crystal  symmetry  case  functional  remark  result
PbSbO2I  P2_1/m  -  r²SCAN  doubtful  hole mass (harmonic mean over directions) 1.203 m_e
ZnRb2Cl2Br2  I4/mmm  -  HISS  -  calculated band gap 4.77 eV
AlInTe2  I4/mcm  -  SG4  -  volume 28.1 Å³/atom
PdPtSe4  P2_1/c  (001) plane strained biaxially by +4.5%, remaining dimensions unchanged  r2SCAN+rVV10  -  lowest optical phonon at the zone centre (negative if imaginary) 11.77 cm⁻¹
Al2CdSeTe3  P1  under uniaxial strain of +3% in the [010] direction  r²SCAN  -  longest distance from Te to its first shell of neighbours 2.856 Å; mean transverse strain -0.908 %
B4PAsSb2  Amm2  (010) in-plane biaxial strain of -1.5%  HSE06  -  calculated smallest direct gap 1.126 eV
Rb3CsH4Po4  Imm2  -  PET-MAD-S 1.6 (machine-learned potential)  -  formation energy -0.63 eV/atom
Cu4In3LaO8  R-3m  -  vdW-DF  doubtful  hole mass (harmonic mean over directions) 2.108 m_e
AlGa2In2As5  I-4m2  (001) in-plane biaxial strain of -0.8%  HSE06  without LO-TO splitting  highest zone-center phonon frequency 375 cm-1
Zn2Rb2OSe2  C2/m  under uniaxial strain of +1% in the [100] direction  r²SCAN  -  lowest optical phonon at the zone centre (negative if imaginary) 68.96 cm⁻¹; mean electronic relative permittivity 4.360; long-wavelength refractive index (mean over directions) 2.088
Ti2SiC  R3m  -  PBEsol  -  formation energy -0.86 eV/atom
VScB4  Immm  -  HSE06  -  formation energy -0.88 eV/atom
SrSiF  R-3m  -  PBEsol  -  formation energy -2.14 eV/atom
AlTe  R-3m  -  r2SCAN+D3(BJ)  -  long-wavelength refractive index (mean over directions) 2.653; birefringence (extraordinary less ordinary index) -0.331
AlAgO2  P6_3/mmc  +2.25% [11-20]/[0001] shear strain  PBEsol on HSE06 bands+SOC  -  electron mobility at 300 K (mean over directions) 100.5 cm²/(V s)
V3NbNi4  I4/mmm  -  PBEsol  -  bulk modulus 220 GPa